Simulation summary

Calculations on Au on Si's site near the interface of pseudomorphic Si0.75Ge0.25 on Si(001) (2.0 Å into the Si from interface 1, at a site bonded to 4 Si) with HSE (remark: one site in one model; this method missed its lab check) yield a Fermi contact coupling of 197Au at the atom carrying the most spin, charge state -2 of -27.0 MHz.